Computed values

DFT-r2SCAN run on HfNiAl (P-62m, #189), Ag-on-Ni substitution (Ag_Ni) (6-fold site), 1 of 9 replaced finished: lattice parameter a = 6.861 Å, cell parameter along the c axis = 3.462 Å, average of the 6 shortest interatomic distances from the doping site = 2.538 Å, change in cell volume per atom = 2.154 %
revTPSS run on Pb4SnSSe4(11-20) slab (R3m, #160), slab thickness = 8.5 Å finished: ionization potential = 4.49 eV
DFT-HSE06 run on Cs2TiF6(110) slab (Fm-3m, #225), slab thickness = 9.5 Å finished: ionization potential = 9.71 eV
DFT-PBEsol run on MgPtNiAl(110) slab (F-43m, #216), slab thickness = 17.0 Å finished: work function = 4.42 eV
DFT-r2SCAN run on CaRuO4 (I4_1, #80), neutral O interstitial (O_i), relative to the pure elements, supercell of 24 atoms finished: formation energy E_f = 0.83 eV
DFT-PBEsol run on Tl5BiSe4 (C2/m, #12) (remark: doubtful: the gap is so narrow that the bands may be crossed or inverted) finished: computed bandgap = 0.14 eV
DFT-r2SCAN run on ordered CdSe0.75Te0.25 (Pm, #6), neutral Se vacancy (V_Se) (site 3 of 3), relative to the pure elements, supercell of 32 atoms finished: formation energy E_f = 3.05 eV
DD-RSH-CAM run on K3NaP2O6F2 (P-3m1, #164), neutral Na antisite on the K site (Na_K) (6-fold site), supercell size: 42 atoms finished: computed largest gap near EF = 9.822 eV, computed energy separation between the highest filled and lowest empty states = 9.822 eV
r2SCAN+D3(BJ)-ATM run on Rh5AgIn4 (P4/mmm), (101) surface, 12.5 Å film finished: work function = 3.93 eV
DFT-r2SCAN run on Ba4Al3InSn4H4 (P3m1, #156) finished: computed bandgap = 0.79 eV
DFT-HSE06 run on CuAl3 (I4/mmm, #139), Hg-on-Al substitution (Hg_Al) (site 1 of 2), 1 of 24 replaced finished: density of states within about 0.4 eV of the Fermi energy = 0.311 states/eV per atom
DFT (LDA) run on CoNi4 (I4/m), (110) surface, 11.6 Å film finished: net spin moment = 0.84 μB per atom
MVS run on Pr2O2S (P-3m1, #164) finished: net spin moment = 0.80 μB per atom
DFT-r2SCAN run on PtPd2Ag3 (P-3m1), neutral Ag-on-Pt antisite, 36-atom cell, from the pure elements finished: formation energy E_f = -0.23 eV
DFT-r2SCAN run on BaCoS2O8 (C2/m, #12), neutral He interstitial defect (He_i), supercell size: 36 atoms finished: largest displacement magnitude among host-lattice atoms = 0.063 Å
r2SCAN+D3(BJ)-ATM run on corundum-type Ti2O3 (R-3c, #167), Nb-on-Ti substitution (Nb_Ti), 1 of 16 replaced (remark: doubtful: it includes the strain energy of another functional's geometry) finished: ΔE_sub = 2.33 eV
HLE17 run on VPt3S4Se4, two-dimensional crystal finished: highest spin magnetic moment among all atomic sites = 1.802 μB
LDA+U run on NiTa2F12 (P-1, #2), two-dimensional crystal, 2 ML finished: ionization potential = 9.23 eV
DFT-PBEsol run on Hf4ZnN3 (P63/mmc) finished: density of states within about 0.4 eV of the Fermi energy = 0.351 states/eV per atom
DFT-PBEsol run on AgCuTl2Cl6 (I4/mmm, #139), Ga-on-Tl substitution (Ga_Tl), 1 of 8 replaced (remark: doubtful: the cell's symmetry or starting geometry may have kept it from a lower structure) finished: ΔE_sub = 0.96 eV
rev-vdW-DF2 run on Sn4Ge4SeSTe6 (Cm, #8) finished: V/N = 28.5 A^3/atom
r2SCAN+D3(BJ)-ATM run on Ti4SnC2P (P-6m2, #187) finished: density of states within about 0.2 eV of the Fermi energy = 0.320 states/eV per atom
r2SCAN+SOC run on In5PAsSb3(010) slab (Imm2, #44), slab thickness = 8.9 Å (remark: doubtful: it includes the strain energy of another functional's geometry) finished: specific surface energy = 0.47 J/m²
DFT-r2SCAN run on ordered GaP0.25Sb0.75 (P-43m, #215) finished: incompressibility = 60 GPa
DFT-r2SCAN run on alpha-V2O5, Rh-on-vanadium substitution (Rh_V), 1 of 8 replaced finished: lattice parameter a = 3.558 Å, lattice parameter b = 11.75 Å, cell parameter along the c axis = 4.232 Å, average of the 5 shortest interatomic distances from the doping site = 1.917 Å, change in cell volume per atom = -0.777 %
DFT-r2SCAN run on Ta3Fe3Co5Sn (Cm, #8) (remark: doubtful: it includes the strain energy of another functional's geometry) finished: formation energy = -0.03 eV/atom
PET-OMat-S (machine-learned potential) run on TiPtAu (P4/nmm) finished: V/N = 16.5 A^3/atom
mBEEF run on Ag2AsS3 (Cm, #8), Se-on-S substitution (Se_S) (next to 2 Ag and 2 As), 1 of 15 replaced finished: density of states within about 0.4 eV of the Fermi energy = 0.342 states/eV per atom
DFT-r2SCAN run on Cs2TeO2F4 (C2/m), neutral Cs vacancy, 36-atom cell finished: mean outward NN displacement Δr around the defect = 0.053 Å, largest displacement magnitude among host-lattice atoms = 0.252 Å
DFT-PBEsol run on Na6AsBi(11-20) slab (P-6m2, #187), slab thickness = 10.5 Å finished: ionization potential = 3.33 eV
GAM run on Y2InSn2 (P4/mbm, #127), neutral Y antisite on the In site (Y_In), supercell size: 30 atoms finished: density of states within about 0.4 eV of the Fermi energy = 0.619 states/eV per atom
SOGGA11 run on RbNa2Au3BiSb (R3m, #160) finished: formation energy = -0.27 eV/atom